compound	system	method	remark	result
system of two uncharged O atoms in free space	lowest state found, V(r)/(Z_1Z_2e²/4πε_0r)	scalar-relativistic r2SCAN	not checked against measurements	screening function (0.07 Å apart) 0.639; screening function (0.1 Å apart) 0.545; screening function (0.125 Å apart) 0.478; screening function (0.15 Å apart) 0.420; screening function (0.2 Å apart) 0.331; screening function (0.25 Å apart) 0.270
isolated neutral Ar–V atom pair	lowest state found, V(r)/(Z_1Z_2e²/4πε_0r)	scalar-relativistic r2SCAN	not checked against measurements	screening function (0.5 Å apart) 0.0730; screening function (0.6 Å apart) 0.0521; screening function (0.7 Å apart) 0.0370
isolated neutral H–C atom pair	lowest state found, V(r)/(Z_1Z_2e²/4πε_0r)	scalar-relativistic r2SCAN	not checked against measurements	screening function (0.6 Å apart) 0.0647; screening function (0.7 Å apart) 0.0226; screening function (0.8 Å apart) -0.00623; screening function (0.9 Å apart) -0.0253
isolated neutral Mn–Zr atom pair	lowest state found, V(r)/(Z_1Z_2e²/4πε_0r)	scalar-relativistic r2SCAN	not checked against measurements; r2SCAN's free Zr atom has a configuration that isn't the lowest in CCSD(T)	screening function (1.5 Å apart) 0.000359; screening function (1.6 Å apart) 0.000111; screening function (1.8 Å apart) -0.000140; screening function (2 Å apart) -0.000229
isolated neutral Kr–Ir atom pair	lowest state found, V(r)/(Z_1Z_2e²/4πε_0r)	scalar-relativistic r2SCAN	not checked against measurements; lacks spin-orbit coupling, which matters here	screening function (1.8 Å apart) 0.000267; screening function (2 Å apart) 0.000106; screening function (2.2 Å apart) 4.88e-05; screening function (2.4 Å apart) 2.43e-05; screening function (2.6 Å apart) 5.48e-06; screening function (2.8 Å apart) -2.32e-06
isolated neutral Sc–Cu atom pair	lowest state found, V(r)/(Z_1Z_2e²/4πε_0r)	scalar-relativistic r2SCAN	not checked against measurements	screening function (1.8 Å apart) 4.46e-05; screening function (2 Å apart) -0.000260; screening function (2.2 Å apart) -0.000459
an isolated pair of neutral Na and Y atoms	lowest electronic state found, the interaction energy over the bare nuclei's repulsion	scalar-relativistic r2SCAN	not checked against measurements	screening function (0.5 Å apart) 0.0726; screening function (0.6 Å apart) 0.0498; screening function (0.7 Å apart) 0.0339; screening function (0.8 Å apart) 0.0239; screening function (0.9 Å apart) 0.0176; screening function (1 Å apart) 0.0134
isolated neutral Sn–Au atom pair	lowest state found, V(r)/(Z_1Z_2e²/4πε_0r)	scalar-relativistic r2SCAN	not checked against measurements	screening function (1.5 Å apart) 0.000927; screening function (1.6 Å apart) 0.000602; screening function (1.8 Å apart) 0.000207; screening function (2 Å apart) 1.12e-05; screening function (2.2 Å apart) -8.2e-05; screening function (2.4 Å apart) -0.000122
isolated neutral Cl–Ba atom pair	lowest state found, V(r)/(Z_1Z_2e²/4πε_0r)	scalar-relativistic r2SCAN	not checked against measurements	screening function (0.6 Å apart) 0.0419; screening function (0.7 Å apart) 0.0295; screening function (0.8 Å apart) 0.0219; screening function (0.9 Å apart) 0.0167; screening function (1 Å apart) 0.0128; screening function (1.1 Å apart) 0.00971
isolated neutral Ge–Ir atom pair	lowest state found, V(r)/(Z_1Z_2e²/4πε_0r)	scalar-relativistic r2SCAN	not checked against measurements; lacks spin-orbit coupling, which matters here	screening function (1 Å apart) 0.00525; screening function (1.1 Å apart) 0.00360; screening function (1.2 Å apart) 0.00241; screening function (1.3 Å apart) 0.00157; screening function (1.4 Å apart) 0.000987; screening function (1.5 Å apart) 0.000573
isolated neutral K–W atom pair	lowest state found, V(r)/(Z_1Z_2e²/4πε_0r)	scalar-relativistic r2SCAN	not checked against measurements	screening function (0.7 Å apart) 0.0210; screening function (0.8 Å apart) 0.0145; screening function (0.9 Å apart) 0.0101
isolated neutral Sc–Pd atom pair	lowest state found, V(r)/(Z_1Z_2e²/4πε_0r)	scalar-relativistic r2SCAN	not checked against measurements	screening function (0.6 Å apart) 0.0411; screening function (0.7 Å apart) 0.0271; screening function (0.8 Å apart) 0.0178; screening function (0.9 Å apart) 0.0118; screening function (1 Å apart) 0.00800; screening function (1.1 Å apart) 0.00539
isolated neutral Fe–Pb atom pair	lowest state found, V(r)/(Z_1Z_2e²/4πε_0r)	scalar-relativistic r2SCAN	not checked against measurements	screening function (0.8 Å apart) 0.0124; screening function (0.9 Å apart) 0.00865
an isolated pair of neutral Sn and Os atoms	lowest electronic state found, the interaction energy over the bare nuclei's repulsion	scalar-relativistic r2SCAN	not checked against measurements; lacks spin-orbit coupling, which matters here	screening function (1.1 Å apart) 0.00379; screening function (1.2 Å apart) 0.00267; screening function (1.3 Å apart) 0.00187; screening function (1.4 Å apart) 0.00130; screening function (1.5 Å apart) 0.000901; screening function (1.6 Å apart) 0.000593
isolated neutral Ca–La atom pair	lowest state found, V(r)/(Z_1Z_2e²/4πε_0r)	scalar-relativistic r2SCAN	not checked against measurements; r2SCAN's free La atom has a configuration that isn't the lowest in CCSD(T)	screening function (2.8 Å apart) -0.000107
an isolated pair of neutral H and Co atoms	lowest electronic state found, the interaction energy over the bare nuclei's repulsion	scalar-relativistic r2SCAN	not checked against measurements; r2SCAN's free Co atom has a configuration that isn't the lowest in CCSD(T)	screening function (0.8 Å apart) 0.0193; screening function (0.9 Å apart) 0.0103; screening function (1 Å apart) 0.00342; screening function (1.1 Å apart) -0.00166; screening function (1.2 Å apart) -0.00532
isolated neutral F–Os atom pair	lowest state found, V(r)/(Z_1Z_2e²/4πε_0r)	scalar-relativistic r2SCAN	not checked against measurements	screening function (0.2 Å apart) 0.216; screening function (0.25 Å apart) 0.166; screening function (0.3 Å apart) 0.128; screening function (0.35 Å apart) 0.0996; screening function (0.4 Å apart) 0.0786; screening function (0.45 Å apart) 0.0630
isolated neutral Ag–I atom pair	lowest state found, V(r)/(Z_1Z_2e²/4πε_0r)	scalar-relativistic r2SCAN	not checked against measurements	screening function (0.8 Å apart) 0.0156; screening function (0.9 Å apart) 0.0112; screening function (1 Å apart) 0.00788; screening function (1.1 Å apart) 0.00547; screening function (1.2 Å apart) 0.00378; screening function (1.3 Å apart) 0.00261
isolated neutral P–S atom pair	lowest state found, V(r)/(Z_1Z_2e²/4πε_0r)	scalar-relativistic r2SCAN	not checked against measurements	screening function (0.4 Å apart) 0.134; screening function (0.45 Å apart) 0.110; screening function (0.5 Å apart) 0.0899; screening function (0.6 Å apart) 0.0627; screening function (0.7 Å apart) 0.0457; screening function (0.8 Å apart) 0.0345
isolated neutral Ru–Xe atom pair	lowest state found, V(r)/(Z_1Z_2e²/4πε_0r)	scalar-relativistic r2SCAN	not checked against measurements	screening function (0.35 Å apart) 0.0913; screening function (0.4 Å apart) 0.0721; screening function (0.45 Å apart) 0.0586; screening function (0.5 Å apart) 0.0484; screening function (0.6 Å apart) 0.0332; screening function (0.7 Å apart) 0.0224
isolated neutral Cd–Tl atom pair	lowest state found, V(r)/(Z_1Z_2e²/4πε_0r)	scalar-relativistic r2SCAN	not checked against measurements; lacks spin-orbit coupling, which matters here	screening function (2 Å apart) 0.000168; screening function (2.2 Å apart) 6.81e-05; screening function (2.4 Å apart) 1.84e-05; screening function (2.6 Å apart) -5.7e-06; screening function (2.8 Å apart) -1.61e-05
an isolated pair of neutral S and Ca atoms	lowest electronic state found, the interaction energy over the bare nuclei's repulsion	scalar-relativistic r2SCAN	not checked against measurements	screening function (1 Å apart) 0.0174; screening function (1.1 Å apart) 0.0122; screening function (1.2 Å apart) 0.00871; screening function (1.3 Å apart) 0.00632; screening function (1.4 Å apart) 0.00446; screening function (1.5 Å apart) 0.00300
isolated neutral P–Xe atom pair	lowest state found, V(r)/(Z_1Z_2e²/4πε_0r)	scalar-relativistic r2SCAN	not checked against measurements	screening function (0.6 Å apart) 0.0456; screening function (0.7 Å apart) 0.0324; screening function (0.8 Å apart) 0.0234; screening function (0.9 Å apart) 0.0175; screening function (1 Å apart) 0.0135; screening function (1.1 Å apart) 0.0104
an isolated pair of neutral S and W atoms	lowest electronic state found, the interaction energy over the bare nuclei's repulsion	scalar-relativistic r2SCAN	not checked against measurements	screening function (0.6 Å apart) 0.0314; screening function (0.7 Å apart) 0.0216; screening function (0.8 Å apart) 0.0152
isolated neutral Cr–Ga atom pair	lowest state found, V(r)/(Z_1Z_2e²/4πε_0r)	scalar-relativistic r2SCAN	not checked against measurements	screening function (2 Å apart) 5.68e-05; screening function (2.2 Å apart) -0.000106; screening function (2.4 Å apart) -0.000210
an isolated pair of neutral Br and I atoms	lowest electronic state found, the interaction energy over the bare nuclei's repulsion	scalar-relativistic r2SCAN	not checked against measurements	screening function (0.3 Å apart) 0.122; screening function (0.35 Å apart) 0.0971; screening function (0.4 Å apart) 0.0773; screening function (0.45 Å apart) 0.0614; screening function (0.5 Å apart) 0.0499; screening function (0.6 Å apart) 0.0345
isolated neutral N–Zn atom pair	lowest state found, V(r)/(Z_1Z_2e²/4πε_0r)	scalar-relativistic r2SCAN	not checked against measurements	screening function (1.5 Å apart) 0.000719; screening function (1.6 Å apart) 0.000342; screening function (1.8 Å apart) -0.000180; screening function (2 Å apart) -0.000319
isolated neutral Ba–Lu atom pair	lowest state found, V(r)/(Z_1Z_2e²/4πε_0r)	scalar-relativistic r2SCAN	not checked against measurements	screening function (0.4 Å apart) 0.0590; screening function (0.45 Å apart) 0.0456; screening function (0.5 Å apart) 0.0361; screening function (0.6 Å apart) 0.0235; screening function (0.7 Å apart) 0.0156; screening function (0.8 Å apart) 0.0105
isolated neutral B–Cs atom pair	lowest state found, V(r)/(Z_1Z_2e²/4πε_0r)	scalar-relativistic r2SCAN	not checked against measurements; the basis may hold a barely bound electron too tightly	screening function (0.15 Å apart) 0.342; screening function (0.45 Å apart) 0.0931
isolated neutral K–Fe atom pair	lowest state found, V(r)/(Z_1Z_2e²/4πε_0r)	scalar-relativistic r2SCAN	not checked against measurements	screening function (1.8 Å apart) 0.000552; screening function (2 Å apart) 0.000227; screening function (2.2 Å apart) 1.3e-05; screening function (2.4 Å apart) -0.000139
an isolated pair of neutral Cr and Sn atoms	lowest electronic state found, the interaction energy over the bare nuclei's repulsion	scalar-relativistic r2SCAN	not checked against measurements	screening function (0.7 Å apart) 0.0245; screening function (0.8 Å apart) 0.0171; screening function (0.9 Å apart) 0.0125; screening function (1 Å apart) 0.00924; screening function (1.1 Å apart) 0.00678; screening function (1.2 Å apart) 0.00490
isolated neutral Co–Lu atom pair	lowest state found, V(r)/(Z_1Z_2e²/4πε_0r)	scalar-relativistic r2SCAN	not checked against measurements	screening function (0.7 Å apart) 0.0169; screening function (0.8 Å apart) 0.0106; screening function (0.9 Å apart) 0.00674